cubic Ba<sub>2</sub>ZrSnO<sub>6</sub> (space group Fm-3m) by HSE12 (remark: doubtful: the cell and its end members may not have kept one structure) -> enthalpy of mixing ΔH<sub>mix</sub> from the Pm-3m end members BaSnO<sub>3</sub> and BaZrO<sub>3</sub> -22.91 meV atom⁻¹